DFT results

crystal	space group	functional	average electron effective mass [m0]
barium yttrium oxide (BaY<sub>2</sub>O<sub>4</sub>)	Fd-3m, #227	r2SCAN meta-GGA	0.47
zinc germanium diphosphide (ZnGeP<sub>2</sub>)	C2, #5	GLLB-SC	0.18
dicalcium germanate (Ca<sub>2</sub>GeO<sub>4</sub>)	Fddd, #70	r2SCAN meta-GGA	0.43
wolframite-type magnesium molybdate	-	TM	1.75